Simulation summary

formula & space group & system & functional & calculated energy gap [eV] & lab value \\
\hline
monoclinic B$_4$InP$_5$ & Cm & - & GFN1-xTB (tight binding) & 0.44 & - \\
4H-SiC & P63mc & -0.5% uniaxial strain along [0001] & HSE06@PBE & 3.20 & unstrained SiC (4H, P63mc): band gap = 3.2 eV (298 K) \\